Simulation summary

Li2PbGeS4 [I-42m] was studied in DD-r²SCANH, where its calculated smallest direct gap equals 3.403 eV. Within DFT (LDA), ZrNbAl6 [Cmmm] is found to have a calculated band gap of 0.00 eV. orthorhombic S2Sc2Te [Immm, No. 71] (+1.5% (100) biaxial strain) was studied in DFT-PBEsol, where its energy relative to the unstrained cell equals 3.606 meV/atom and its mean in-plane stress, positive in tension equals 1.797 GPa. Within DFT-HSE06, rhombohedral Nb2W5 [R-3m, No. 166] (remark: doubtful: differences from other cells or methods may come from unequal k-meshes, smearings or other settings; without LO-TO splitting) is found to have a highest zone-center phonon frequency of 250 cm-1. CaSnSb2O8 [Cmmm] was studied in PBEsol+D3(BJ) (remark: doubtful: it includes the strain energy of another functional's geometry), where its formation energy equals -1.89 eV/atom. Within DFT-r2SCAN, cubic AuBrCs2 [Fm-3m, No. 225] is found to have an elastic constant C44 of 8.55 GPa, a Poisson's ratio (Hill average) of 0.242, a longitudinal speed of sound in a polycrystal of 2.167 km/s, a transverse speed of sound in a polycrystal of 1.265 km/s and an elastic Debye temperature of 121.9 K. B3PAsSb [Cm] was studied in PET-OMAD-S (machine-learned potential), where its elastic Debye temperature equals 596.9 K. MgCd6Se6Te [R3m] was studied in DFT-r2SCAN, where its hole mass (harmonic mean over directions) equals 0.456 m_e. orthorhombic Mo4N5Ta [Amm2, No. 38] was studied in DFT-HSE06, where its calculated band gap equals 0.00 eV. Within DFT-PBEsol, hexagonal AgNi2Sn [P63/mmc, No. 194] is found to have a formation energy of -0.03 eV/atom. Within r²SCAN+D3(BJ), hexagonal SeTeZr [P63mc, No. 186] is found to have a lowest optical phonon at the zone centre (negative if imaginary) of 16.56 cm⁻¹. Within DD-r²SCANH, rhombohedral AlN2Sc [R-3m, No. 166] (4 GPa) is found to have a calculated smallest direct gap of 3.935 eV. Within mBEEF, orthorhombic Al3AsP2 [Imm2, No. 44] (+0.5% (100) biaxial strain) is found to have an energy relative to the unstrained cell of 0.577 meV/atom and a mean in-plane stress, positive in tension of 0.915 GPa. monoclinic LaRh2Y [Pm, No. 6] was studied in DFT-HSE06, where its density of states within about 0.4 eV of the Fermi level equals 0.326 states/eV per atom, its highest zone-centre vibration of the computed cell equals 151.2 cm⁻¹ and its energy of mixing from LaRh and YRh in the Cmcm structure equals 8.411 meV/atom. rhombohedral As2CsNa3Rb2 [R-3m, No. 166] was studied in r²SCAN+SOC, where its mean electron effective mass equals 0.14 m_e. Within r²SCANh, 1:2 ordered perovskite barium magnesium tantalum oxide is found to have a calculated smallest direct gap of 4.929 eV.